r²SCAN run on amorphous indium gallium oxide with an atomic In:Ga ratio of 1:5, O atom (bonded to 1 In and 3 Ga; 3.06 Å from the defect) at interstitial H (charge -1; as a hydroxyl; nearest metals In at 2.5 Å, Ga at 2.6 Å, Ga at 2.6 Å, In at 3.0 Å and Ga at 3.2 Å) (remark: such values missed their lab check; a learned potential made the glass; metals trap two of the electrons, and in HSE06 such forms are almost never as stable as charge +1) finished: quadrupole coupling C_Q of ¹⁷O = 3.95 MHz, field-gradient asymmetry η = 0.05
LAK on r2SCAN geometries run on amorphous indium gallium oxide with an atomic In:Ga ratio of 1:1, O atom (neighbours Ga at 1.83 Å (which has 4 O), Ga at 1.92 Å (4 O), Ga at 1.96 Å (3 O); 3.3 Å from the defect) at an O vacancy (charge 0; the missing O was bonded to 3 In and 1 Ga; nearest metals Ga at 1.6 Å, In at 2.1 Å, In at 2.6 Å, In at 2.6 Å and Ga at 3.6 Å) (remark: such values missed their lab check; a learned potential made the glass) finished: quadrupole coupling C_Q of ¹⁷O = 6.51 MHz, field-gradient asymmetry η = 0.20
LAK on r2SCAN geometries run on amorphous indium gallium oxide with an atomic In:Ga ratio of 1:2, O atom (bonded to 2 In and 1 Ga; 3.66 Å from the defect) at interstitial H (charge +1; as a hydroxyl; nearest metals Ga at 2.4 Å, Ga at 2.4 Å, Ga at 3.0 Å, Ga at 3.1 Å and In at 3.4 Å) (remark: such values missed their lab check; a learned potential made the glass) finished: quadrupole coupling C_Q of ¹⁷O = 3.87 MHz
r2SCAN with semicore states run on amorphous In-Ga-Zn-O (In:Ga:Zn = 1:4:1), O atom (bonded to 4 Ga at 1.89 to 2.20 Å), defect-free, melt-quenched sample 7 (remark: such values missed their lab check; a learned potential made the glass) finished: quadrupole coupling C_Q of ¹⁷O = -3.41 MHz
r²SCAN run on amorphous In-Ga-Zn-O (In:Ga:Zn = 1:3:6), O atom (bonded to 4 Zn; 2.92 Å from the defect) at an O vacancy holding two H (charge +2; as one H on metal and a hydroxyl; the missing O was bonded to 2 Ga and 1 Zn; nearest metals Ga at 1.8 Å, Ga at 1.9 Å, Zn at 2.6 Å, Zn at 3.2 Å and Ga at 3.4 Å) (remark: such values missed their lab check; a learned potential made the glass; the sign means little, as η is near 1) finished: quadrupole coupling C_Q of ¹⁷O = 2.28 MHz, field-gradient asymmetry η = 0.90
r²SCAN run on amorphous In-Ga-Zn-O (In:Ga:Zn = 3:2:1), O atom (bonded to 2 In and 1 Ga; to 3 In and 1 Ga without the defect; 3.05 Å from the defect) at an O vacancy (charge +2; the missing O was bonded to 3 In; nearest metals In at 2.0 Å, In at 2.3 Å, In at 2.4 Å, Ga at 3.1 Å and Ga at 3.4 Å) (remark: such values missed their lab check; a learned potential made the glass; the sign means little, as η is near 1) finished: quadrupole coupling C_Q of ¹⁷O = 2.95 MHz, field-gradient asymmetry η = 0.95
LAK on r2SCAN geometries run on amorphous In-Ga-Zn oxide (In:Ga:Zn = 1:3:2), O atom (bonded to 1 In, 1 Ga and 2 Zn at 1.87 to 2.32 Å), defect-free, quenched sample 8 (remark: such values missed their lab check; a learned potential made the glass; the sign means little, as η is near 1) finished: quadrupole coupling C_Q of ¹⁷O = -2.11 MHz
r²SCAN run on amorphous gallium zinc oxide with an atomic Ga:Zn ratio of 2:1, O atom (bonded to 1 Ga and 2 Zn; 2.80 Å from the defect) at an O vacancy (charge 0; the missing O was bonded to 2 Ga and 1 Zn; nearest metals Zn at 1.5 Å, Ga at 1.6 Å, Ga at 1.8 Å, Ga at 3.1 Å and Ga at 3.3 Å) (remark: such values missed their lab check; a learned potential made the glass) finished: quadrupole coupling C_Q of ¹⁷O = 5.22 MHz, field-gradient asymmetry η = 0.85
HSE06 on r2SCAN geometries run on amorphous In-Ga-Zn-O (In:Ga:Zn = 4:2:3), O atom (bonded to 1 In, 2 Ga and 1 Zn; 2.97 Å from the defect) at an O vacancy with one H 3.4 Å away (charge -1; as H on metal; the missing O was bonded to 1 In, 1 Ga and 2 Zn; the metals nearest to the vacant site are In at 1.4 Å, In at 2.1 Å, In at 2.1 Å, Zn at 3.0 Å and Ga at 3.4 Å) (remark: such values missed their lab check; a learned potential made the glass; metals trap two of the electrons, and in HSE06 such forms are almost never as stable as charge +1) finished: quadrupole coupling C_Q of ¹⁷O = 2.89 MHz
LAK on r2SCAN geometries run on amorphous gallium zinc oxide with an atomic Ga:Zn ratio of 5:1, O atom (bonded to 2 Ga and 1 Zn; 3.68 Å from the defect) at interstitial H (charge -1; as a hydroxyl; nearest metals Zn at 2.3 Å, Ga at 2.3 Å, Ga at 2.4 Å, Ga at 2.7 Å and Ga at 3.0 Å) (remark: such values missed their lab check; a learned potential made the glass; metals trap two of the electrons; includes a lasting rearrangement of the glass) finished: quadrupole coupling C_Q of ¹⁷O = 5.69 MHz
r²SCAN run on amorphous In-Ga-Zn-O (In:Ga:Zn = 2:3:1), O atom (bonded to 2 In and 1 Ga; 2.94 Å from the defect) at interstitial H (charge -1; as a hydroxyl; nearest metals Ga at 2.1 Å, Ga at 2.3 Å, In at 2.4 Å, Zn at 2.7 Å and Zn at 3.2 Å) (remark: such values missed their lab check; a learned potential made the glass; the structure isn't a minimum in HSE06; metals trap two of the electrons, and in HSE06 such forms are almost never as stable as charge +1) finished: quadrupole coupling C_Q of ¹⁷O = 4.53 MHz, field-gradient asymmetry η = 0.34
r²SCAN run on amorphous indium zinc oxide with an atomic In:Zn ratio of 2:1, O atom (bonded to 3 In; 3.92 Å from the defect) at interstitial H (charge +1; as a hydroxyl; nearest metals In at 2.6 Å, In at 2.6 Å, In at 2.9 Å, In at 3.4 Å and In at 3.5 Å) (remark: such values missed their lab check; a learned potential made the glass) finished: quadrupole coupling C_Q of ¹⁷O = 4.27 MHz, field-gradient asymmetry η = 0.36
r2SCAN with semicore states run on amorphous In-Ga-Zn-O (In:Ga:Zn = 2:1:2), O atom (bonded to 4 In at 2.05 to 2.20 Å), defect-free, melt-quenched sample 7 (remark: such values missed their lab check; a learned potential made the glass) finished: quadrupole coupling C_Q of ¹⁷O = -2.29 MHz
HSE06 on r2SCAN geometries run on amorphous In-Ga-Zn-O (In:Ga:Zn = 5:1:3), O atom (bonded to 3 In and 1 Zn; 3.09 Å from the defect) at an O vacancy (charge 0; the missing O was bonded to 3 In and 1 Zn; nearest metals Zn at 1.7 Å, In at 2.0 Å, In at 2.2 Å, In at 2.8 Å and Zn at 3.0 Å) (remark: such values missed their lab check; a learned potential made the glass; it may ionize in a larger cell) finished: quadrupole coupling C_Q of ¹⁷O = 2.39 MHz
HSE06 on r2SCAN geometries run on amorphous gallium zinc oxide with an atomic Ga:Zn ratio of 1:5, O atom (bonded to 4 Zn; to 5 Zn without the defect; 3.02 Å from the defect) at interstitial H (charge +1; as a hydroxyl; nearest metals Zn at 2.5 Å, Zn at 2.5 Å, Zn at 2.6 Å, Zn at 2.8 Å and Zn at 2.9 Å) (remark: such values missed their lab check; a learned potential made the glass; includes a lasting rearrangement of the glass) finished: quadrupole coupling C_Q of ¹⁷O = -2.67 MHz
LAK on r2SCAN geometries run on amorphous indium zinc oxide with an atomic In:Zn ratio of 5:1, O atom (bonded to 3 In and 1 Zn; 3.15 Å from the defect) at an O vacancy (charge +2; the missing O was bonded to 1 In and 2 Zn; nearest metals In at 2.2 Å, Zn at 2.3 Å, Zn at 2.5 Å, In at 3.2 Å and In at 3.7 Å) (remark: such values missed their lab check; a learned potential made the glass) finished: quadrupole coupling C_Q of ¹⁷O = 1.59 MHz